Computed values

Crystal, Symmetry, System, expt., Theory, Result
HgBe3S3Se, R3m, -2% uniaxial strain along [11-20], -, DFT-r2SCAN, static dielectric constant ε0 10.5
MgInGaO4, R3m, -2% biaxial strain in the (0001) plane, -, DFT-HSE06, calculated E_gap 3.89 eV
BaAsPN4, Cc, -, -, EV93, one-third of the trace of the high-frequency dielectric tensor 4.800; long-wavelength refractive index n∞ averaged over polarisation directions 2.191
SrAu2, Fd-3m, -, -, revTPSS, formation energy from the elements -0.50 eV per atom
CaMgSn, P4/nmm, -, -, PET-OMAD-S (machine-learned potential), bulk modulus 39 GPa
BiCuSe2, No. 160, -, -, DFT-r2SCAN, lowest optical phonon frequency at Γ (imaginary shown as negative) 40.15 cm⁻¹
CdTe, -, -, band gap = 1.5 eV (bulk), DFT-PBEsol, calculated E_gap 0.62 eV
PbK2Sb2, No. 72, -, -, rev-vdW-DF2, formation energy from the elements -0.24 eV per atom